Simulation summary

Task: estimate the r2SCAN result for GeSe2O6 in P21/c (+1% biaxial strain in the (100) plane, other dimensions held).
Answer: strain energy Es 0.810 meV atom⁻¹ and average in-plane stress (σxx + σyy)/2 (tensile > 0) 0.914 GPa